## monoclinic Hf4Fe2Ga5 [P2/m]
DFT (r2SCAN) results
mean Bader charge (Hf): 1.37 e
mean Bader charge (Fe): -1.14 e
mean Bader charge (Ga): -0.64 e

## cubic YScNi4 [F-43m]
DFT (r2SCAN) results
mean Bader charge (Y): 1.49 e
mean Bader charge (Sc): 1.48 e
mean Bader charge (Ni): -0.74 e

## triclinic Rb2Cu2NiCl6 [P-1]
r2SCAN+U+rVV10 results
mean Bader charge (Rb): 0.87 e
mean Bader charge (Cu): 0.57 e
mean Bader charge (Ni): 1.16 e
mean Bader charge (Cl): -0.67 e

## NbV2Si6 [C222]
DFT (r2SCAN) results
mean Bader charge (Nb): 0.84 e
mean Bader charge (V): 0.91 e
mean Bader charge (Si): -0.44 e

## orthorhombic V6MoCr5 [Cmmm]
DFT (r2SCAN) results
mean Bader charge (V): 0.49 e
mean Bader charge (Mo): -0.95 e
mean Bader charge (Cr): -0.39 e

## triclinic C10H6Cl2N2S2 [P-1]
r2SCAN+rVV10 results
mean Bader charge (C): 0.19 e
mean Bader charge (H): 0.11 e
mean Bader charge (N): -1.27 e
mean Bader charge (S): 0.25 e
mean Bader charge (Cl): -0.29 e

## monoclinic Sc4Mg3Ag2 [C2/m]
DFT (r2SCAN) results
mean Bader charge (Mg): 0.76 e
mean Bader charge (Ag): -2.17 e

## monoclinic RbK5Br6 [C2/m]
r2SCAN+rVV10 results
mean Bader charge (Rb): 0.83 e
mean Bader charge (K): 0.84 e
mean Bader charge (Br): -0.84 e

## orthorhombic Y2RhPd [Pmc2_1]
DFT (r2SCAN) results
mean Bader charge (Y): 1.63 e
mean Bader charge (Rh): -1.72 e
mean Bader charge (Pd): -1.54 e

## orthorhombic Hf2ZrN [Cmmm]
DFT (r2SCAN) results
mean Bader charge (Hf): 0.49 e
mean Bader charge (Zr): 1.03 e
mean Bader charge (N): -2.00 e

## monoclinic TlY(CO3)2 [C2/c]
DFT (r2SCAN) results
mean Bader charge (Tl): 0.85 e
mean Bader charge (Y): 2.36 e
mean Bader charge (C): 2.36 e
mean Bader charge (O): -1.32 e

## C28H28CuN2O8 [P-1]
r2SCAN+rVV10 results
mean Bader charge (N): -1.32 e
mean Bader charge (H): 0.14 e
mean Bader charge (Cu): 1.22 e
mean Bader charge (C): 0.26 e
mean Bader charge (O): -1.23 e

## tetragonal Fe5Ni2Pt [I4/mmm]
DFT (r2SCAN) results
mean Bader charge (Fe): 0.39 e
mean Bader charge (Ni): -0.35 e
mean Bader charge (Pt): -1.28 e

## trigonal RbInGa2Cl8 [P-3]
r2SCAN+rVV10 results
mean Bader charge (Rb): 0.90 e
mean Bader charge (In): 0.84 e
mean Bader charge (Ga): 1.64 e
mean Bader charge (Cl): -0.63 e

## monoclinic Ba3Pd3Au [C2/m]
DFT (r2SCAN) results
mean Bader charge (Ba): 1.22 e
mean Bader charge (Pd): -0.95 e
mean Bader charge (Au): -0.82 e

## monoclinic RhAg2Ga8 [C2/m]
DFT (r2SCAN) results
mean Bader charge (Rh): -0.98 e
mean Bader charge (Ag): -0.24 e
mean Bader charge (Ga): 0.18 e